First-principles data

According to DFT (r2SCAN), alpha-BaZrP₂O₈ [No. 12] (remark: without LO-TO splitting) has a highest phonon wavenumber at q = 0 (without LO–TO splitting) of 1192 cm⁻¹.